[PBEsol] tetragonal La3YSc4Sb4 in No. 107: heat of formation = -0.90 eV per atom